First-principles data

Task: estimate the r2SCAN meta-GGA result for CuPt-ordered Ga₂PAs (at 2 GPa).
Answer: volume per atom 21.0 Å3/atom